First-principles data

1. MoCl<sub>5</sub>* → MoCl<sub>4</sub>* + Cl* on Mo(110) precovered with 8.0 Cl/nm², lateral cell area: 1.12 nm²: harmonic transition-state theory on optB88-vdW//rev-vdW-DF2 (remark: the same calculation in rev-vdW-DF2 missed its lab check on clean surfaces' barriers; the barrier may be too high, as the path starts above the reactants' lowest state; the layer rearranges into a higher form than its reference, and a lower one may exist; the barrier may be too low, as DFT didn't follow the whole path; any barrier to entering the layer is left out) log10 of the reaction probability per collision from the gas (300 °C, if the layer doesn't block it) -0.3